Calculated properties

lanthanum copper oxytelluride (LaCuOTe) (No. 129), holes | r²SCAN + SOC | thermoelectric power (TEP) at room temperature with doping of 1e+18 per cubic centimetre 434 uV/K | thermoelectric power (TEP) at room temperature with doping of 1e+19 per cubic centimetre 244 uV/K | thermoelectric power (TEP) at room temperature with doping of 1e+20 per cubic centimetre 102 uV/K | thermoelectric power (TEP) at room temperature with doping of 1e+21 per cubic centimetre 39 uV/K
CaTi4O9 (P4/n), holes | r²SCAN + SOC | thermoelectric power (TEP) at room temperature with doping of 1e+18 per cubic centimetre 769 uV/K | thermoelectric power (TEP) at room temperature with doping of 1e+19 per cubic centimetre 571 uV/K | thermoelectric power (TEP) at room temperature with doping of 1e+20 per cubic centimetre 373 uV/K | thermoelectric power (TEP) at room temperature with doping of 1e+21 per cubic centimetre 179 uV/K
Al5P3S3 (Pmm2), holes | r²SCAN + SOC | thermoelectric power (TEP) at room temperature with doping of 1e+18 per cubic centimetre 637 uV/K | thermoelectric power (TEP) at room temperature with doping of 1e+19 per cubic centimetre 439 uV/K | thermoelectric power (TEP) at room temperature with doping of 1e+20 per cubic centimetre 242 uV/K | thermoelectric power (TEP) at room temperature with doping of 1e+21 per cubic centimetre 49 uV/K
YIn$_3$S$_6$ (No. 11), holes | HSE06 + SOC | thermoelectric power (TEP) at room temperature with doping of 1e+18 per cubic centimetre 604 uV/K | thermoelectric power (TEP) at room temperature with doping of 1e+19 per cubic centimetre 406 uV/K | thermoelectric power (TEP) at room temperature with doping of 1e+20 per cubic centimetre 214 uV/K | thermoelectric power (TEP) at room temperature with doping of 1e+21 per cubic centimetre 47 uV/K